Computed values

PBEsol+DMFT at 600 K with a fixed double counting, paramagnetic predicts that BaMoO3 in P63/mmc, #194 (double counting: fixed, bands: pbesol, kelvin: 600) has a DMFT gap in the paramagnetic phase of 0.0 eV, a m*/m_DFT from DMFT of 1.58, a linear specific-heat coefficient γ (DMFT, per f.u.) of 9.6 mJ/(mol K²), a DMFT long-time local moment along one axis in the paramagnetic state, maximum over sites of 0.53 Bohr magnetons and a largest single-axis instantaneous local moment from dynamical mean-field theory of 1.75 Bohr magnetons.
r2SCAN+DMFT at 600 K with a fixed double counting, paramagnetic predicts that MgFe2Ni3Sb3 in Imm2, #44 (double counting: fixed, bands: r2scan, kelvin: 600) has a DMFT gap in the paramagnetic phase of 0.0 eV, a DMFT long-time local moment along one axis in the paramagnetic state, maximum over sites of 2.69 Bohr magnetons and a largest single-axis instantaneous local moment from dynamical mean-field theory of 2.86 Bohr magnetons.
r2SCAN+DMFT at 600 K with a fixed double counting, paramagnetic predicts that Ti4Ta7Mn in P4/mmm (double counting: fixed, bands: r2scan, kelvin: 600) has a DMFT gap in the paramagnetic phase of 0.0 eV, a m*/m_DFT from DMFT of 1.27, a linear specific-heat coefficient γ (DMFT, per f.u.) of 57.2 mJ/(mol K²), a long-time μ_loc (DMFT) of 1.53 Bohr magnetons and a DMFT instantaneous local magnetic moment of 2.53 Bohr magnetons.
PBEsol+DMFT at 600 K with a fixed double counting, paramagnetic predicts that ScFeC2 in P63/mmc (double counting: fixed, bands: pbesol, kelvin: 600) has a DMFT gap in the paramagnetic phase of 0.0 eV, a m*/m_DFT from DMFT of 1.84, a linear specific-heat coefficient γ (DMFT, per f.u.) of 13.5 mJ/(mol K²), a DMFT long-time local moment along one axis in the paramagnetic state, maximum over sites of 0.78 Bohr magnetons and a largest single-axis instantaneous local moment from dynamical mean-field theory of 1.90 Bohr magnetons.